Au3BiTe4 (C2/m) was studied in DFT (LDA), where its electronic DOS in a window of about ±0.2 eV centered on the Fermi energy equals 0.344 states/eV per atom. Ti2NbSi2 (P4/mbm) (+1.5% uniaxial strain along [110]) was studied in DFT-r2SCAN, where its V/N equals 15.4 Å3/atom.